Within r2SCAN+rVV10 with HSE06 band edges, Ca(OH)2 on PtSSe (remark: this method failed a lab check: barrier for holes) is found to have a valence band discontinuity ΔEv (positive if higher in PtSSe) of 0.196 eV. Within r2SCAN+rVV10, Ag(001) on Sn-ended Ti2SnC(0001) (211 MAX structure) is found to have an ideal work of separation of 1.98 J/m2, an effective work of adhesion min(W_sep, 2γ_metal) of 1.98 J/m2, a Young's contact angle of 58.0 deg and an interfacial distance of 2.42 Å.